Computed values

With OFR2, we obtain for PtY₂ (space group Pnma) ((100) in-plane biaxial strain of +2%) a density of states within about 0.4 eV of the Fermi level of 0.945 states/eV per atom.

With DFT-PBEsol, we obtain for IrCoTi₂Ge₂ (space group Pmc2₁) a density of states within about 0.4 eV of the Fermi level of 0.743 states/eV per atom, a shear modulus (Hill average) of 84.91 GPa, a Young's modulus (Hill average) of 222.2 GPa, a Poisson's ratio (Hill average) of 0.309, a longitudinal speed of sound in a polycrystal of 5.654 km/s and a transverse speed of sound in a polycrystal of 2.974 km/s.

With DFT-HSE06, we obtain for HfWSSe₂Te (space group P3m1) a density of states within about 0.4 eV of the Fermi level of 0.169 states/eV per atom.

Calculations on PdRu6Sn4 (space group P3m1) with DFT (LDA) yield a density of states within about 0.4 eV of the Fermi level of 1.022 states/eV per atom, a largest spin moment on one atom of 0.000 μB and a spin polarisation near the Fermi level of -3.16 %.

With DFT-r2SCAN, we obtain for CaFeNiSi2 (space group F222) a density of states within about 0.4 eV of the Fermi level of 0.501 states/eV per atom and an energy relative to the I-4m2 order of -1.258 meV/atom.

With TASK, we obtain for NbW3SSe7 (space group Cm) a density of states within about 0.4 eV of the Fermi level of 0.226 states/eV per atom.

With DFT-PBEsol, we obtain for Cu4Co8Sn3Si (space group R-3m) a density of states within about 0.4 eV of the Fermi level of 1.080 states/eV per atom, a spin polarisation near the Fermi level of -3.61 % and a largest spin moment on one atom of 0.220 μB.

With DFT-PBEsol, we obtain for ordered Sn₀.₅Ge₀.₁₈₇₅Si₀.₃₁₂₅ (space group Pm) a density of states within about 0.4 eV of the Fermi level of 0.128 states/eV per atom.